formula, symmetry, case, functional, calculated widest gap in the density of states around EF [eV], calculated energy gap between occupied and unoccupied states [eV]
triclinic ordered In0.625Ga0.375Te0.375Se0.625, P1, "neutral Te-site vacancy (site 3 of 3), 32 atoms per supercell", optB86b-vdW, 0.269, 0.269